Ru(0001), with a quarter layer of O in hcp hollows (2×2), Cl atom (in Cl2Si; bonded to Si) of reacted SiHCl3 (split into Cl2Si (on O and Ru), H (on Ru) and Cl (on Ru)), coverage 0.99 per nm²; PBEsol ΔSCF on r2SCAN+rVV10 geometries (remark: its lab check passed, but had no case like this; other products may be lower); Cl 2p3/2 core-level binding energy relative to EF (calibrated against one experimental peak): 198.79 eV
polar o-ZrO2 with 6.25% of the cations replaced by Ti, (111) film, +2% biaxial strain, Zr30Ti2O64 SQS cell, homogeneous polarization switching via Pbcm with O crossing the cation planes; LDA (remark: not checked against measurements); ferroelectric switching barrier: 143.9 meV per formula unit; energy of the switched state referenced to the as-built state, dopants staying on the same sites: 3.9 meV per formula unit; Ps = ΔP/2 along the c axis: 71.8 μC cm⁻²